Calculated properties

PBEsol on HSE06 geometries run on hexagonal GaN, fluorine on the nitrogen site, charge +1, spin 1/2, about Cs symmetry, nucleus: Ga with 3 N at 1.90 to 1.91 Å and 1 F at 2.07 Å, 3.44 Å from the atom with the most spin, mean of 2 alike (remark: this charge is never the stable one; the isotropic part lacks core polarization) finished: Fermi contact term for ⁶⁹Ga = 88.6 MHz, ⁶⁹Ga anisotropic hyperfine parameter b (A∥ = a + 2b) = 9.76 MHz
RPA+rSE@PBEsol//r²SCAN+rVV10 run on HNMe2 adsorbed on amorphous Al2O3 with 7.2 OH per nm², associative (non-dissociative) adsorption at 0.90 nm⁻² (remark: not checked against measurements; one small patch, and a learned potential made the glass; the surface is metastable, as it has a lower form) finished: adsorption energy (negative if bound) = -1.53 eV
LAK on r²SCAN geometries run on indium zinc oxide (amorphous, 1 In per 5 Zn), O atom (neighbours Zn at 1.97 Å (which has 4 O), Zn at 1.97 Å (4 O), Zn at 1.98 Å (4 O), Zn at 2.02 Å (4 O); 2.38 Å from the defect) at interstitial H (charge 0; as H on metal; nearest metals Zn at 1.7 Å, Zn at 1.7 Å, Zn at 2.6 Å, Zn at 2.8 Å and Zn at 2.9 Å) (remark: a learned potential made the glass; this form is never the stable one in HSE06) finished: s contribution to the local spin moment in the PAW sphere = 0.006 electrons, np↑ − np↓ within the atomic PAW sphere = 0.114 electrons
PBE0-D3(BJ) run on the gas-phase reaction Hf(SMe)4 → Hf(SMe)3 + SMe finished: r(Hf-S), leaving ligand, reactant geometry = 2.402 angstrom, total Wiberg-Mayer bond order to the leaving ligand = 1.06, compliance-based force constant of the bond that breaks = 198 N/m, q_Bader(LG), reactant (LG = leaving group) = -0.55 e, electronic dissociation energy to unrelaxed fragments = 418 kJ mol⁻¹
r²SCAN + Boltzmann transport with electron-phonon scattering run on C15 ZrMo2 (Fd-3m) (remark: this method missed its lab check) finished: phonon contribution to the electrical resistivity at 295 K = 12.9 μΩ cm, electron mean free path λ at 295 K, from the ρλ product and the phonon-limited resistivity = 9.34 nm
r²SCAN-D4//ωB97X-D3(BJ) run on dissociative electron capture by Ta(SiH3)Cl4 in the gas phase giving TaCl4 + SiH3⁻ (remark: not checked against measurements) finished: thermodynamic threshold energy at 0 K = 0.56 eV
binary-encounter-Bethe (BEB) theory on Hartree-Fock orbitals with an ωB97M-V threshold run on gaseous TaOCl3, name: trichlorooxotantalum (remark: not checked against measurements; Hartree-Fock's electronic state may differ from DFT's) finished: total electron impact ionisation cross-section at 100 eV = 13.2 Å², total electron impact ionisation cross-section at 200 eV = 10.6 Å², total electron impact ionisation cross-section at 500 eV = 6.30 Å², total electron impact ionisation cross-section at 1000 eV = 3.83 Å²
r²SCAN+rVV10 run on a 5-atom Ni cluster on Si(111), with one CH3 on each top Si atom, lowest form found, unreacted with the surface (remark: this method missed its lab check; may include a change of the surface itself; an atom lies within the surface; a larger cell may hold a lower, longer shape; the flat form isn't level) finished: E/atom above the bulk metal = 0.80 eV, mean adsorption energy per atom relative to free atoms (positive = exothermic) = 4.05 eV, dissociation energy into adsorbed 3-atom and 2-atom clusters = 1.09 eV